Computed values

the reaction Rh(acac)3* → Rh(acac)2* + acac* on Rh(111) precovered with 3.8 CO per nm², 1.57 nm² cell, acac: acetylacetonate | harmonic transition-state theory on optB88-vdW//rev-vdW-DF2 (remark: the same calculation in rev-vdW-DF2 missed its lab check on clean surfaces' barriers; DFT didn't follow the whole path; may be too fast, as any rise to the separated fragments isn't counted) | log₁₀ of the forward rate constant k<sub>f</sub> (s⁻¹) at 200 °C 0.9 | log₁₀ of the forward rate constant k<sub>f</sub> (s⁻¹) at 300 °C 3.1 | log₁₀ of the forward rate constant k<sub>f</sub> (s⁻¹) at 400 °C 4.6
elementary step Ir(cyclo[CCHCHCHCH])(ads) → Ir(ads) + cyclo[CCHCHCHCH](ads) on the Ir(100) surface | harmonic transition-state theory on RPBE//rev-vdW-DF2 (remark: an adsorbate's ring lies on the surface, and has nearly left its metal) | log₁₀ of the forward rate constant k<sub>f</sub> (s⁻¹) at 200 °C 7.9 | log₁₀ of the forward rate constant k<sub>f</sub> (s⁻¹) at 300 °C 8.8 | log₁₀ of the forward rate constant k<sub>f</sub> (s⁻¹) at 400 °C 9.4
conversion of adsorbed SiH(CH<sub>3</sub>)<sub>3</sub> to adsorbed Si(CH<sub>3</sub>)<sub>3</sub> plus adsorbed hydrogen on Ru(0001) covered beforehand by 1.3 hfac per nm², 1.59 nm² cell, hfac: hexafluoroacetylacetonate | harmonic transition-state theory on RPBE//rev-vdW-DF2 (remark: an adsorbed state may be short-lived; it may split as it lands; no saddle was found on the path; may be too fast, as any rise to the separated fragments isn't counted; the reactant is unbound in this method, so this means little) | log₁₀ of the forward rate constant k<sub>f</sub> (s⁻¹) at 200 °C 13.0 | log₁₀ of the forward rate constant k<sub>f</sub> (s⁻¹) at 300 °C 13.1 | log₁₀ of the forward rate constant k<sub>f</sub> (s⁻¹) at 400 °C 13.1
MoO<sub>2</sub>Cl<sub>2</sub>* → MoO<sub>2</sub>Cl* + Cl* on Mo(321) already carrying 12.6 × 10¹⁴ NH/cm², surface cell area 1.11 nm² | harmonic transition-state theory on RPBE//rev-vdW-DF2 (remark: a bond is so stretched that an adsorbate may be little more than its pieces; it may split as it lands; the saddle has no imaginary mode on a rigid slab; may be too fast, as any rise to the separated fragments isn't counted) | log₁₀ of the forward rate constant k<sub>f</sub> (s⁻¹) at 200 °C 12.9 | log₁₀ of the forward rate constant k<sub>f</sub> (s⁻¹) at 300 °C 12.8 | log₁₀ of the forward rate constant k<sub>f</sub> (s⁻¹) at 400 °C 12.7